Computed values

Q: What does SG4 give for Y2CaBaO8 (space group Cm, monoclinic)?
A: The density of states within about 0.4 eV of the Fermi energy is 0.843 states/eV per atom.

Q: What does hybrid DFT (HSE06) give for AgCo (space group R-3m, rhombohedral) (external pressure of 4 GPa)?
A: The density of states within about 0.2 eV of the Fermi energy is 0.460 states/eV per atom, the spin polarization near EF is -53.63 % and the highest spin magnetic moment among all atomic sites is 2.194 Bohr magnetons.

Task: estimate the AM05 result for Ir6Ge2Si (space group P-62m, hexagonal).
Answer: density of states within about 0.2 eV of the Fermi energy 0.627 states/eV per atom

Task: estimate the DFT (r2SCAN) result for ScZn2LiO4 (space group Ama2, orthorhombic).
Answer: volume 12.0 Å³/atom

Task: estimate the DFT-PBEsol result for Cu4CoNb (space group F-43m, cubic) (-1.5% equibiaxial strain in (001)).
Answer: volume 11.9 Å³/atom

Task: estimate the MACE-MPA-0 (machine-learned potential) result for SnHfSr2O6 (space group C2/m, monoclinic).
Answer: E_f -2.98 eV per atom

Task: estimate the DFT (r2SCAN) result for Co2Zr3Sc2 (space group C2/m, monoclinic) (external pressure of 1.5 GPa).
Answer: density of states within about 0.2 eV of the Fermi energy 1.066 states/eV per atom

Q: What does PBEsol+SOC give for AlFeSrSe4 (space group P4/nbm, tetragonal)?
A: The net spin moment is 0.68 Bohr magnetons per atom.

Task: estimate the DFT (LDA) result for B6NP5 (space group Pmm2, orthorhombic) (+1.5% equibiaxial strain in (001)).
Answer: me* 0.42 m0

Task: estimate the BLYP result for Mn3CoFe2 (space group P2/m, monoclinic).
Answer: net spin moment 0.00 Bohr magnetons per atom

Q: What does MACE-MPA-0 (machine-learned potential) give for SnZrSc6O2 (space group Cm, monoclinic)?
A: The K0 is 85 GPa.

Q: What does hybrid DFT (HSE06) give for Pb5S2SeTe2 (space group I4mm, tetragonal) (external pressure of 1.5 GPa)?
A: The calculated energy gap is 0.73 eV.